{"formula": "uncovered Ge(100)-p(2×2) with buckled surface dimers", "case": "reaction ZnEt* → Zn* + Et* (further dissociation; following ZnEt2 → ZnEt* + Et*; the grafted Zn is bonded to one Ge of the surface), 1.28 nm² supercell", "xc": "transition-state theory on r2SCAN+rVV10", "remark": "not checked against measurements", "log10 of the rate constant in s⁻¹ at 100 °C": 6.8, "log10 of the rate constant in s⁻¹ at 200 °C": 7.9, "log10 of the rate constant in s⁻¹ at 300 °C": 8.7, "log10 of the rate constant in s⁻¹ at 400 °C": 9.2}
{"formula": "α-cristobalite SiO2(101) with 4.9 single silanols per nm²", "case": "reaction O-SiH2I* + N2O → O-SiHI(OH)* + N2 (oxidant's insertion; following O-H* + SiH2I2 → O-SiH2I* + HI; the grafted Si is bonded to one O of the surface), 1.63 nm² cell", "xc": "transition-state theory on rev-vdW-DF2//r2SCAN+rVV10", "remark": "not checked against measurements", "common logarithm of the rate coefficient in s⁻¹ for reaction from the adsorbed state at T = 300 °C": -2.1, "common logarithm of the rate coefficient in s⁻¹ for reaction from the adsorbed state at T = 400 °C": 0.1}
{"formula": "NH2/NH-terminated a-Si3N4 (4.3 NH2 nm⁻², 4.3 NH nm⁻²)", "case": "etch step (*N)3SiF + HF(g) + HF(g) → (*N)2SiF2 + *NH + HF(g) (HF breaking the Si-N back bond, with a second HF as the proton's relay), attack on the 1.78 Å bond of the Si with pre-reaction bonds to F (1.60 Å) and N (1.73, 1.76, 1.78 Å), in a cell of 1.16 nm²", "xc": "transition-state theory on r2SCAN+rVV10", "remark": "this method missed its lab check on barriers; a higher saddle may lie on the way; a proton is already shared or passed in the adsorbed state; its edge-sharing tetrahedra may be unusually reactive; one patch of a glass that a learned potential made; one site of one small amorphous model; the surface is metastable, as it has a lower form", "common logarithm of the rate coefficient in s⁻¹ for crossing the barrier from the adsorbed state at 25 °C": -0.2, "common logarithm of the rate coefficient in s⁻¹ for crossing the barrier from the adsorbed state at 250 °C": 5.3, "common logarithm of the rate coefficient in s⁻¹ for crossing the barrier from the adsorbed state at 600 °C": 8.3}